{"compound": "F4S", "space_group": "P-421m, no. 113", "method": "HSE06+D3", "volume per atom [Å^3/atom]": 17.0}
{"compound": "Ba2CeGeO6", "space_group": "Fm-3m, no. 225", "method": "DFT-PBEsol", "volume per atom [Å^3/atom]": 14.2}
{"compound": "Ag4P12Zn", "space_group": "P21, no. 4", "method": "DFT-r2SCAN", "volume per atom [Å^3/atom]": 19.0}
{"compound": "MnNSbTh", "space_group": "P4/nmm, no. 129", "method": "DFT-r2SCAN", "volume per atom [Å^3/atom]": 21.4}